DFT (r2SCAN) predicts that an O atom (bonded to 3 In and 1 Zn; 3.17 Å from the defect) at interstitial H (charge -1; as a hydroxyl; nearest metals Zn at 2.6 Å, In at 2.6 Å, Ga at 2.6 Å, Zn at 2.6 Å and Ga at 2.7 Å) in amorphous mixed oxide of indium, gallium and zinc in the atomic proportions 5:1:3 (remark: such values missed their lab check; a learned potential made the glass; it may ionize in a larger cell; metals trap two of the electrons, and in HSE06 such forms are almost never as stable as charge +1; includes a lasting rearrangement of the glass) has a C_Q(¹⁷O) of 2.28 MHz and an asymmetry parameter η of the electric field gradient tensor of 0.53. ωB97M-V//r²SCAN+rVV10 predicts that the reaction SiCl3* → SiCl2* + Cl* (further dissociation; following Si2Cl6 → SiCl3* + SiCl3*; the grafted Si is bonded to one O of the surface; SiCl3 = trichlorosilyl) on α-Al₂O₃(0001) with no adsorbates (1.37 nm² cell) (remark: not checked against measurements) has an activation barrier relative to the start of the reaction pathway of 0.09 eV and a backward reaction barrier of 0.01 eV. LAK on r²SCAN geometries gives an H atom (of a hydroxyl; nearest O at 0.988 and 2.54 Å; its O has Zn at 2.05 Å (which has 4 O), In at 2.16 Å (5 O), In at 2.51 Å (6 O); H at 1.59 Å) at two interstitial H from a split H2 (charge 0; as one H on metal and a hydroxyl; the metals nearest to either H are Zn at 1.7 Å, Zn at 1.8 Å, Zn at 2.2 Å, In at 2.6 Å and In at 2.8 Å) in amorphous mixed oxide of indium, gallium and zinc in the atomic proportions 2:1:3 (remark: such values missed their lab check, which had only other elements; a learned potential made the glass) an electric quadrupole coupling constant C_Q of the ²H nucleus of 0.229 MHz and an asymmetry parameter η of the electric field gradient tensor of 0.07. HSE06 ΔSCF on r²SCAN geometries predicts that an In atom (with a share of the trapped electrons; neighbours O at 2.13, 2.16 and 2.18 Å; nearest metal Zn at 2.53 Å; 2.2 Å from the defect) at an O vacancy holding one H (charge -1; as H on metal; the missing O was bonded to 2 In and 2 Zn; nearest metals Zn at 2.1 Å, In at 2.2 Å, In at 2.3 Å, Zn at 2.8 Å and Zn at 3.0 Å) in amorphous In-Zn oxide (In:Zn = 1:3) (remark: not checked against measurements; a learned potential made the glass; it may ionize in a larger cell; metals trap two of the electrons, and in HSE06 such forms are almost never as stable as charge +1; without the cell's charged background, about 0.2 eV higher per unit of positive charge) has an In 3d core-level binding energy shift relative to the In average in the defect-free film of -0.44 eV. PBEsol ΔSCF on r²SCAN+rVV10 geometries gives a surface Hf atom (bonded to 5 F and 2 O, and to Cl of the adsorbate; 1.1 Å below the adsorbate-free surface's top heavy atom) beside intact adsorbed AlCl3 on fluorinated monoclinic HfO₂(-111) surface (18.3 F/nm²) (coverage 0.76 per nm²) (remark: its lab check passed, but had no case like this; the surface is metastable, as it has a lower form; a bond of the surface opens; less sure, as electrons probably drifted into a level that the hole pulls down; less sure for a transition metal in a compound) a Hf 4f7/2 BE shift from the substrate signal of 1.98 eV. r²SCAN with HSE06 band edges + a hydrogenic model with r²SCAN's band mass gives Al on Zn's site in MgZn3Se4 (space group P-43m) (an ordered alloy) (remark: the host's gap may be too narrow; this method missed its lab check) a transition level ε(+1/0) measured from the VBM of 2.61 eV and a transition level ε(+1/0) measured down from the CBM of 0.03 eV. r²SCAN+rVV10 gives the etch step (*Ge)(*GeH)GeI2 + HI(g) → (*Ge)GeI3 + *GeH2 (HI breaking the Ge-Ge chain bond; once the site has reacted with 1 HI) on (110) surface of germanium with every outermost atom terminated by a single hydrogen atom (1.36 nm² cell) (remark: this method missed its lab check on barriers; a higher saddle may lie on the way; a lower path may exist; other bonds change too; the saddle covers only a later part of the step; the saddle covers only part of the step) a ΔE‡_rev of 2.20 eV. DFT (r2SCAN) gives α-Ga2O3 (R-3c) with Nb on 3.12% of the Ga sites (1.3×10²¹ cm⁻³) (periodic array of neutral dopants, at the undoped r2SCAN lattice, site symmetry 3) (remark: not checked against measurements) an average bond length around Nb of 2.103 Å, a length of the shortest bond to niobium of 2.061 Å, a longest Nb nearest-neighbor bond length of 2.146 Å, a Nb displacement from the substitutional site of 0.01 Å, a total moment μ_tot per dopant of 1.93 μB and an average nearest-neighbor distance of the replaced atom in the undoped crystal of 1.999 Å. optB86b-vdW on r²SCAN geometries gives a potassium atom occupying an aluminum lattice site in hexagonal titanium aluminum nitride Ti₂AlN (space group P6₃/mmc, hexagonal) (remark: not checked against measurements) a solution energy of K relative to bulk K and bulk Al of 5.14 eV. HSE06 on r²SCAN geometries gives a Ga atom (bonded to 5 O; 2.82 Å from the defect) at interstitial H (charge -1; as a hydroxyl; nearest metals Zn at 2.5 Å, Ga at 2.5 Å, Ga at 2.5 Å, Ga at 2.6 Å and Ga at 2.8 Å) in amorphous gallium-zinc oxide (5:1 Ga:Zn) (remark: such values missed their lab check; a learned potential made the glass; metals trap two of the electrons; includes a lasting rearrangement of the glass) a C_Q (e²qQ/h) of ⁷¹Ga of -16.8 MHz. transition-state theory on r²SCAN+rVV10 gives the ligand transfer F* + Ga(CH3)3 → CH3* + GaF(CH3)2, which hands CH3 to a top Sn atom (originally bonded to 6 F) on SnF₄ (001) (1.65 nm² cell) (remark: this method missed its lab check on barriers; its electronic state is in doubt) a log10 of the first-order rate constant in s⁻¹ for reaction of the adsorbed reactant at 150 °C of 6.2, a log10 of the first-order rate constant in s⁻¹ for reaction of the adsorbed reactant at 250 °C of 7.2 and a log10 of the first-order rate constant in s⁻¹ for reaction of the adsorbed reactant at 350 °C of 7.9. r²SCAN+rVV10 gives a rearranged form of bare monoclinic ZrO2(001), after replacing 2.8 O per nm² by S (1.07 nm² cell) (remark: from a provisional projection) a mean ICOHP of the intact Zr–O back bonds before modification, for surface Zr bonded to 1 S of the added atoms of -4.54 eV and a final-state average ICOHP of the unbroken back bonds to O of surface Zr atoms having 1 added S neighbours of -4.61 eV. DFT-PBEsol gives a single Ru adatom at a close-packed step of Au(100) (remark: the adatom is metastable, as it's lower once it enters or rearranges the surface) a relative energy of the lower-edge step site (terrace = 0) of -0.238 eV. HSE06 on r²SCAN+rVV10 geometries predicts that a bilayer of GaSe-type Ga2SSe (Se-Ga-Ga-S from the bottom) on GaSe in AbbA CaaC stacking (sites lettered from the bottom, anions in capitals, strained to a common lattice) (remark: not checked against measurements) has a computed band gap of 2.6 eV. DFT (r2SCAN) predicts that tetragonal (P42/nmc) Hf0.5Zr0.5O2 with Mg on 6.25% of the cation sites and Nb on 12.5% of the cation sites (stress-free, one quasi-random Hf13Zr13Nb4Mg2O64 cell) (remark: the same calculation in r2SCAN+rVV10 missed its lab check; the tetragonal cell is distorted, and is tetragonal only on average) has an energy relative to the polar orthorhombic Pca2_1 phase of 34.7 meV per formula unit. DFT (r2SCAN) gives an O atom (bonded to 2 Ga and 2 Zn; 2.72 Å from the defect) at an O vacancy holding two H (charge 0; as two H on metals; the missing O was bonded to 2 Ga and 1 Zn; nearest metals Ga at 1.7 Å, Ga at 2.0 Å, Zn at 2.4 Å, Zn at 3.0 Å and Zn at 3.3 Å) in amorphous gallium-zinc oxide (1:1 Ga:Zn) (remark: not checked against measurements; a learned potential made the glass; with the core hole its sign may differ) an O 1s binding energy shift in the initial-state approximation, relative to the O mean in the pristine film of -0.35 eV and an initial-state O 1s core-level binding energy shift relative to the same atom in the defect-free structure of -0.15 eV.